Computed values

* MgCd₂Se₂Te (No. 44): r2SCAN0 calculated E_gap 2.88 eV
* CaPd₂Ga₃ (No. 191): DFT (r2SCAN) formation energy from the elements -0.68 eV/atom
* BaSnF6 (Fm-3m): DD-r2SCANH+SOC calculated smallest direct gap 12.88 eV
* TiVN2 (C2/m): PBEsol+DMFT maximum long-time d-shell magnetic moment in the paramagnetic phase 0.714 μB, max. d-shell μ_inst 1.921 μB, ratio of the quasiparticle effective mass to the band mass 1.788
* Ba₃Mg₂Cu₂P₄ (No. 164): DFT (LDA) formation energy from the elements -0.87 eV/atom
* L21 Co₂FeAl: SevenNet-l3i5 (machine-learned potential) minimum optical phonon frequency ω_min at the Γ point (imaginary modes negative) 187.6 cm-1
* Ir₃PtRh₄ (No. 166): DFT-PBEsol S-wave velocity of the polycrystalline material 3.291 km/s, Debye temperature derived from elastic moduli 452.9 K
* CsCa₄As₃ (No. 123): DFT (LDA) calculated smallest direct gap 0.717 eV
* HfZrCN (No. 51): HISS near-Fermi-level density of states (DOS, window half-width ≈ 0.2 eV) 0.284 states/eV per atom
* ordered MgSn₀.₅Si₀.₅N₂ (No. 121), ε = -4.5% along [100], all other strain components zero: DFT (r2SCAN) calculated E_gap 2.10 eV
* Al₅P₂AsN₂ (No. 119), external pressure of 6 GPa: vdW-DF3-opt1 cell volume per atom 15.4 Å3/atom
* SrNiSO₆ (No. 149): DFT (LDA) cell volume per atom 11.0 Å3/atom